At the rVV10 level, RhBr3 in C2/m shows a volume per atom of 26.6 A^3/atom. At the MACE-MPA-0 (machine-learned potential) level, InAg₂PdCo in P3m1, #156 (+1.6% biaxial strain parallel to (0001)) shows a lowest optical phonon frequency at Γ (imaginary shown as negative) of 68.03 cm-1. At the DFT-r2SCAN level, CaCdCu in P4/nmm shows a ρ_calc of 5.230 g/cm³, a mean nearest-neighbor separation of 2.857 Å, a cell parameter a of 4.339 Å, a cell length c of 7.286 Å and an average Cd-site bond length (8 nearest neighbors) of 2.897 Å. According to DFT-r2SCAN, CdIrSr₂ in Cm, #8 has a volume per atom of 35.8 A^3/atom.